{"formula": "Sr3TiTa4O15", "sg": "Pc", "xc": "r2SCAN, static, by perturbation theory", "static d for like polarisations in the best direction [pm/V]": 9.56, "powder's static d [pm/V]": 5.56}
{"formula": "Ra3TiTa4O15", "sg": "Pc", "xc": "r2SCAN, static, by perturbation theory", "static d for like polarisations in the best direction [pm/V]": 10.97, "powder's static d [pm/V]": 6.40}